Computed values

We ran r2SCAN molecular dynamics on a recoiling In atom in cubic InP (No. 216) (single 11.9 eV recoil event, 4 P nearest neighbours, 144-atom supercell at 0 K, initial velocity ~3° from [111] and 3° from the vector to one of those neighbours, aimed to miss the P atom 2.5 Å ahead by 0.1 Å) and found that its recoil atom kinetic energy after 7.73 fs is 11.17 eV, its recoil atom kinetic energy after 10.33 fs is 10.46 eV, its recoil atom kinetic energy after 15.84 fs is 8.11 eV, its recoil atom kinetic energy after 22.27 fs is 5.03 eV, its recoil atom kinetic energy after 32.81 fs is 2.55 eV and its recoil atom kinetic energy after 50.43 fs is 1.59 eV.
We ran r2SCAN molecular dynamics on a recoiling N atom in Si₃N₄ (β-Si₃N₄, site on a 3-fold axis, CN = 3 (Si), 182 atoms, T = 0 K, recoil along the Miller–Bravais direction [-0.96 1 -0.04 0.97], 15° from the closest bond vector, passing 0.5 Å from the Si atom 1.7 Å along the path, one MD run at E_PKA = 42.8 eV) and found that its recoil atom kinetic energy after 2.32 fs is 32.25 eV, its recoil atom kinetic energy after 3.77 fs is 12.99 eV, its recoil atom kinetic energy after 5.58 fs is 8.67 eV, its recoil atom kinetic energy after 7.89 fs is 12.62 eV, its recoil atom kinetic energy after 12.16 fs is 10.47 eV and its recoil atom kinetic energy after 17.73 fs is 7.33 eV.
We ran r2SCAN molecular dynamics on a recoiling Ga atom in hexagonal GaN (No. 186) (wurtzite, knock-on atom bonded to 4 N, 192-atom cell, 0 K, recoil along [0.78 0.11 -0.89 -1] (52° from a bond direction), path passing 1.1 Å from the Ga atom 4.4 Å ahead, one 29.7 eV trajectory) and found that its recoil atom kinetic energy after 6.21 fs is 27.24 eV, its recoil atom kinetic energy after 8.72 fs is 25.51 eV, its recoil atom kinetic energy after 11.29 fs is 23.80 eV, its recoil atom kinetic energy after 18.11 fs is 19.80 eV, its recoil atom kinetic energy after 25.56 fs is 15.78 eV and its recoil atom kinetic energy after 39.34 fs is 9.75 eV.
We ran r2SCAN molecular dynamics on a recoiling N atom in cubic BN (No. 216) (32.6 eV transferred to an atom coordinated to 4 B, single event, 184 atoms per cell, 0 K, initial momentum along [-0.08 -1 -0.75], 33° off the direction to a bonded atom, N lying 2.5 Å downrange at a lateral offset of 0.4 Å) and found that its recoil atom kinetic energy after 2.66 fs is 25.95 eV, its recoil atom kinetic energy after 3.75 fs is 20.27 eV, its recoil atom kinetic energy after 5.54 fs is 14.36 eV, its recoil atom kinetic energy after 7.7 fs is 11.25 eV, its recoil atom kinetic energy after 12.05 fs is 5.05 eV and its recoil atom kinetic energy after 18.26 fs is 1.95 eV.
We ran r2SCAN molecular dynamics on a recoiling C atom in hexagonal SiC (No. 186) (polytype 4H, site: one of the inequivalent positions, coordination: 4 Si, cell: 192 atoms at 0 K, recoil: ≈3° off a bond axis and away from that neighbor, angle to closest bond direction: 68°, angle to c: 112°, impact parameter: 1.6 Å to Si lying 3.2 Å ahead, recoil energy: 22.6 eV, one run) and found that its recoil atom kinetic energy after 2.36 fs is 20.98 eV, its recoil atom kinetic energy after 3.55 fs is 19.59 eV, its recoil atom kinetic energy after 4.77 fs is 18.05 eV, its recoil atom kinetic energy after 7.33 fs is 14.42 eV, its recoil atom kinetic energy after 10.92 fs is 9.06 eV and its recoil atom kinetic energy after 16.38 fs is 5.94 eV.